Calculated properties

HSE06 hybrid DFT run on KAgF2 (P63/mmc) finished: cell volume per atom = 17.1 Å³/atom
r2SCAN meta-GGA run on wurtzite BP (P63mc), -3.6% uniaxial strain along [0001], other dimensions held finished: average nearest-neighbor distance ⟨d_NN⟩ = 1.926 Å, shortest bond length from B to its first coordination sphere = 1.926 Å, first-shell B bond distance (max.) = 1.946 Å
HISS run on Mn2GeSe4 (Cmmm), at the lattice parameters of Mn2SnSe4 (remark: doubtful) finished: theoretical minimum direct band gap = 1.289 eV
BLYP run on RbKMgGeO4 (I-4) finished: effective mass of electrons = 0.41 m0
PET-OMAD-S (machine-learned potential) run on IrNiSi4 (R-3m) (remark: without LO-TO splitting) finished: highest optical phonon frequency at Γ = 392 cm⁻¹
DFT-LDA run on RbSnH2 (C2) finished: cell volume per atom = 25.6 Å³/atom
r2SCAN meta-GGA run on Sc4Te3SeS3 (C2) (remark: without LO-TO splitting) finished: highest optical phonon frequency at Γ = 326 cm⁻¹
r2SCAN meta-GGA run on aluminum phosphide (AlP) (P42/mnm), biaxial ε_∥ = +1.5%, (100) plane finished: cell length c = 3.957 Å, theoretical density = 2.209 g cm⁻³, average nearest-neighbor distance ⟨d_NN⟩ = 2.374 Å, shortest bond length from Al to its first coordination sphere = 2.374 Å, first-shell Al bond distance (max.) = 2.403 Å, ε_⊥ (normal to the (100) plane) = -1.650 %; vs measured: unstrained AlP (F-43m): density 2.42 g/cm³
mBEEF run on CuInAu2Sn2 (R3m), on the lattice of AgInAu2Sn2 finished: theoretical band gap = 0.00 eV
DFT (PBEsol) run on Mg3SSe2 (Immm), at 5 GPa finished: theoretical band gap = 2.07 eV
MACE-MPA-0 (machine-learned potential) run on TiFe4Pd (F-43m) finished: cell volume per atom = 13.1 Å³/atom
r2SCAN-L run on Sr2YInAg2Se6 (Cm) (remark: doubtful: it includes the strain energy of another functional's geometry) finished: formation energy = -1.32 eV per atom
PET-MAD-S 1.6 (machine-learned potential) run on NiCuIn4 (P4/mmm) finished: cell volume per atom = 20.2 Å³/atom
vdW-DF2 run on Ti2IrSi2 (Immm) (remark: doubtful: the average over energy may be far from the value at the Fermi level itself, and can even change the other way) finished: electronic density of states near the Fermi level (within about 0.4 eV) = 0.826 states/eV per atom
DFT (PBEsol) run on BaZrAsPO8 (Cm) finished: maximum zone-centre vibrational frequency of the computational cell = 1124 cm⁻¹
PET-OMAD-S (machine-learned potential) run on Zr6AlSn (P4/mmm) (remark: without LO-TO splitting) finished: highest optical phonon frequency at Γ = 265 cm⁻¹
DFT (PBEsol) run on RbZnI3 (Cmc21) (remark: doubtful) finished: directionally averaged hole effective mass (harmonic mean) = 1.439 m0
BEEF-vdW run on LiO8 (Cm), 6 GPa finished: electronic density of states near the Fermi level (within about 0.2 eV) = 0.302 states/eV per atom
PET-OMat-S (machine-learned potential) run on Rb2AgIrCl6 (P-3m1) (remark: without LO-TO splitting) finished: highest optical phonon frequency at Γ = 300 cm⁻¹
DFT-LDA run on 2H-ScCuO2 (P63/mmc), +1% axial strain in the [0001] direction finished: theoretical band gap = 2.30 eV; vs measured: unstrained ScCuO2 (phase not stated): band gap 3.5 eV
DFT (PBEsol) run on In5NP2As2 (R3m) (remark: without LO-TO splitting) finished: highest optical phonon frequency at Γ = 494 cm⁻¹
HSE06 hybrid DFT run on CdBeSSe (P3m1) finished: theoretical minimum direct band gap = 1.826 eV, directionally averaged hole effective mass (harmonic mean) = 0.445 m0
DFT-LDA run on Ga3AlN4 (P3m1), (0001) biaxial strain, ε_∥ = +2.4%, ε_⊥ = 0 finished: E_strain = 18.50 meV atom⁻¹, mean biaxial stress (tension positive) = 11.12 GPa
HSE06 hybrid DFT run on MgMn3AuSn (R3m) (remark: not the ground state; doubtful) finished: cell volume per atom = 15.0 Å³/atom